AlSiSe3 in P-31m, no. 162 by r²SCAN+rVV10 => theoretical electronic band gap of a single layer 2.76 eV, theoretical E_g,dir (monolayer) 3.00 eV
SiAs2 in C2/m by HSE06 => theoretical electronic band gap of a single layer 1.72 eV
MoMnTeO6 in P2_12_12, no. 18 by HSE06 => theoretical electronic band gap of a single layer 3.37 eV
TiPtTe2 in P2_1/c, no. 14 by r²SCAN+rVV10 => theoretical electronic band gap of a single layer 0.48 eV, theoretical E_g,dir (monolayer) 0.51 eV, theoretical monolayer band gap with spin-orbit coupling 0.44 eV
YPSe4 in P-1, no. 2 by HSE06 => theoretical electronic band gap of a single layer 2.39 eV
ZrSeS in Pmn21 by HSE06 => theoretical electronic band gap of a single layer 1.48 eV
PuNBr in P4/nmm, no. 129 by r²SCAN+rVV10 => theoretical electronic band gap of a single layer 0.17 eV, theoretical monolayer band gap with spin-orbit coupling 0.08 eV
Y8C3N in R-3m, no. 166 by r²SCAN+rVV10 => theoretical electronic band gap of a single layer 0.00 eV
VBaP in P4/nmm, no. 129 by r²SCAN+rVV10 => theoretical electronic band gap of a single layer 0.00 eV
La2Te4SeS in Amm2 by r²SCAN+rVV10 => theoretical electronic band gap of a single layer 0.00 eV
NbS2I2 in C2/m, no. 12 by HSE06 => theoretical electronic band gap of a single layer 2.39 eV
PdTaTe5 in Cmcm, no. 63 by r²SCAN+rVV10 => theoretical electronic band gap of a single layer 0.00 eV
C9H4N2O4Pb in P21/c by HSE06 => theoretical electronic band gap of a single layer 4.35 eV
Bi4As2S3 in P-3m1, no. 164 by HSE06 => theoretical electronic band gap of a single layer 0.93 eV
ScSiSe3 in R-3, no. 148 by HSE06 => theoretical electronic band gap of a single layer 2.18 eV
FeSb2F12 in P-1 by r²SCAN+U+rVV10 => theoretical electronic band gap of a single layer 2.52 eV, theoretical monolayer band gap with spin-orbit coupling 2.52 eV